Simulation summary

Within r²SCAN, monoclinic AcGaZrO5 (C2/c) is found to have a hole mass (at 3° from the normal to the bc plane) of 1.8 m_e, a hole mass (at 3° from c) of 3.2 m_e and a hole mass (along b) of 8.0 m_e.